{"compound": "Hf₄In₂BN", "space_group": "P-3m1, trigonal", "system": "Si incorporated on the In sublattice (Si_In), 1 of 8 replaced", "method": "hybrid DFT (HSE06)", "density of states N(E) averaged over approximately EF ± 0.4 eV [states/eV per atom]": 0.291}
{"compound": "In₂Ga₄P₅As", "space_group": "R3, rhombohedral", "method": "RS-DDH", "calculated largest Eg near the Fermi energy [eV]": 1.507, "calculated energy separation between the highest filled and lowest empty states [eV]": 1.507}
{"compound": "Cs3Rb2CuBiSb", "space_group": "R3m", "method": "BLYP", "remark": "doubtful", "orientationally averaged effective hole mass (harmonic average) [m_e]": 1.075}
{"compound": "NiTeO₄", "space_group": "Imma, orthorhombic", "system": "neutral vacancy on the O sublattice (V_O) (next to 1 Ni and 2 Te), supercell size: 24 atoms, reference: pure elements", "method": "DFT (PBEsol)", "remark": "not the ground state", "E_f [eV]": 2.4}
{"compound": "Ba5Sr2", "system": "(11-20) film, about 10 Å thick ({110} on the underlying cubic axes)", "method": "DFT (PBEsol)", "density of states N(E) averaged over approximately EF ± 0.2 eV [states/eV per atom]": 1.252}
{"compound": "KLaGeS₄", "space_group": "P2₁, monoclinic", "system": "neutral S self-interstitial (Sᵢ), supercell size: 28 atoms, reference: pure elements", "method": "DFT (r2SCAN)", "E_f [eV]": 0.7}
{"compound": "RuAsSe", "space_group": "P21/c", "method": "HISS", "calculated VBM–CBM gap [eV]": 1.4}
{"compound": "VHfTaC₃", "space_group": "I4mm, tetragonal", "method": "DFT (r2SCAN)", "density of states N(E) averaged over approximately EF ± 0.2 eV [states/eV per atom]": 0.474}
{"compound": "LaPdPb", "space_group": "P31m, trigonal", "system": "In incorporated on the Pb sublattice (In_Pb), 1 of 9 replaced", "method": "hybrid DFT (HSE06)", "density of states N(E) averaged over approximately EF ± 0.4 eV [states/eV per atom]": 0.333}
{"compound": "Gd3Cu3Sb4", "space_group": "I-43d", "method": "r²SCAN50", "maximum atom-resolved spin moment [Bohr magnetons]": 7.104}
{"compound": "Ta3B2", "space_group": "P4/mbm", "system": "S substituting for B, 1 in 12", "method": "vdW-DF3-opt1", "density of states N(E) averaged over approximately EF ± 0.4 eV [states/eV per atom]": 0.252}
{"compound": "NaTlCl4", "space_group": "I41/a", "method": "DFT (PBEsol)", "formation energy [eV per atom]": -1.1}